* SiGeS4 (Pc), 2 + 2 superlattice: DFT (r2SCAN) mean distance from Si to its 4 nearest neighbours 2.135 Å, mean distance from Ge to its 4 nearest neighbours 2.227 Å
* BaPdRuSiGe (C222), (1,1) superlattice: DFT (r2SCAN) mean distance from Si to its 4 nearest neighbours 2.375 Å